Calculated properties

[r2SCAN meta-GGA] Ru3PtAl4 (space group R-3m), neutral Ru-on-Al antisite (8-fold site), 32-atom cell: density of states within about 0.4 eV of the Fermi energy = 0.431 states/eV per atom
[HSE06 hybrid DFT] Co2Fe3Pd (space group P4/mmm), (110)-oriented surface, film 5.8 angstroms in thickness: density of states within about 0.2 eV of the Fermi energy = 0.191 states/eV per atom, largest atomic spin magnetic moment = 3.377 μB
[r2SCAN meta-GGA] SiC (space group C2), Ga substituting for Si (site 2 of 3), 1 in 15: density of states within about 0.4 eV of the Fermi energy = 0.141 states/eV per atom
[r2SCAN meta-GGA] Y3IrNi2Al3 (space group P-62m), (10-10) surface, 12.1 Å film: mean distance to the closest neighbouring atom = 2.655 angstrom, distance between the top and bottom atomic planes of the slab = 10.93 angstrom, separation of the closest pair of atoms = 2.522 angstrom